We ran r²SCAN on Rh3Bi2Te in Cmcm and found that its volume is 20.7 Å³ per atom. When ZnInAsTe in Pmn21 is calculated with r2SCAN+rVV10, the formation energy is -0.44 eV per atom. When AcTe3 in Cmcm is calculated with r2SCAN+D4, the volume is 34.3 Å³ per atom. We ran r²SCAN on Mg2CoGa2 in I4/mmm and found that its net magnetic moment is 0.21 μB per atom.